Calculated properties

We ran PBEsol+DMFT on CoScF6 (space group R-3, No. 148) and found that its maximum PM-phase persistent d-shell moment is 3.815 Bohr magnetons and its max. instantaneous d moment is 3.837 Bohr magnetons.

We ran PBEsol on Ag2CaGeS4 (space group I-42m, No. 121) (under uniaxial strain of -1.5% in the [001] direction) and found that its DOS within ~0.2 eV of EF is 0.016 states/eV per atom, its E(ε) − E(0) is 0.817 meV per atom and its tension-positive uniaxial stress is -0.768 GPa.

When Ga2Ni4FeMn (space group P4/mmm, No. 123) (under uniaxial strain of +3% in the [001] direction) is calculated with PBEsol+SOC, the maximum local spin moment is 3.301 Bohr magnetons and the magnitude of the largest atomic orbital magnetic moment is 0.066 Bohr magnetons.

We ran PBEsol on Ac2SeTeH2 (space group P-3m1, No. 164) and found that its V/N is 23 Å³/atom.

When HfZrSn2O8 (space group P422) is calculated with r2SCAN, the me* is 0.48 m₀.

We ran PBEsol on SnHgZn2S4 (space group I-42m) (-2% biaxial strain in the (001) plane) and found that its computed lowest direct band-gap energy E_dir is 1.386 eV.

When SbNO (space group I2_12_12_1, No. 24) (under uniaxial strain of -3% in the [001] direction) is calculated with r2SCAN, the V/N is 20 Å³/atom.

We ran HSE06 on Al2Cs2Se3S (space group Pm, No. 6) and found that its energy at which optical absorption first reaches 10 per micrometre is 4.880 eV, its optical reflectance for 589 nm light is 11.47 %, its real part of the complex refractive index at 589 nm is 2.024, its extinction coefficient at 589 nm is 0.000, its real part of the complex refractive index at 193 nm is 2.681 and its extinction coefficient at 193 nm is 1.305.